DFT results

r2SCAN+rVV10 run on Hf₅Cs₄O₁₂ (P-3m1, no. 164) finished: bulk modulus = 82 GPa
r2SCAN meta-GGA run on HgK₂O₂ (I4/mmm, no. 139) finished: calculated band gap = 2.49 eV
HSE06 hybrid DFT run on Rb₃BO₄ (P2₁/c, no. 14) finished: calculated band gap = 4.37 eV
r2SCAN+rVV10 run on Ba2RhGa (R3m) finished: volume = 36.3 Å³/atom
HSE06 hybrid DFT run on GaKGe₄Se₁₀ (I-4, no. 82) finished: calculated least direct gap = 2.87 eV, calculated band gap with spin-orbit coupling = 2.63 eV
G0W0 with spin-orbit coupling run on SiTeSe (P2₁/c, no. 14) finished: calculated band gap = 2.95 eV
r2SCAN meta-GGA run on Pd₂Ta (I4/mmm, no. 139), (112) facet finished: surface energy = 2.26 J/m2
r2SCAN+U run on Sn₂Ti₅FeO₁₆ (Pmmm, no. 47) finished: largest atomic moment = 3.43 μB, magnetisation = 0.00 T, lead of parallel spins over the best other order = -2 meV per magnetic atom
r2SCAN+rVV10 run on NdBi15SbOSe10 (Pm) finished: volume = 30.7 Å³/atom
r2SCAN meta-GGA run on AlBeF₅ (P4/n, no. 85) finished: shear modulus = 64 GPa, Young's modulus = 143 GPa
r2SCAN meta-GGA run on KZnSiO₅B (P2₁2₁2₁, no. 19) finished: energy of formation = -2.44 eV/atom
r2SCAN meta-GGA run on Fe₄Lu₃TbSi₈ (Pm, no. 6) finished: bulk modulus = 141 GPa
r2SCAN+rVV10 run on Sb₁₁S₁₈ (P1, no. 1), (110) facet finished: surface energy = 0.30 J/m2
HSE06 hybrid DFT run on Na₂Si₂Se₅ (Cmcm, no. 63) finished: calculated band gap = 3.49 eV
r2SCAN meta-GGA run on Li7AlNb2O10 (P-1) finished: electron self-trapping energy = 1.03 eV, depth of the self-trapped electron's level = 2.33 eV, depth of the level of an electron self-trapped on Nb = 2.33 eV
r2SCAN+U, scaled to measurement run on Sr₆CdZrB₆O₁₈ (R-3, no. 148) finished: energy of Mn²⁺'s emission from r2SCAN+U = 2.11 eV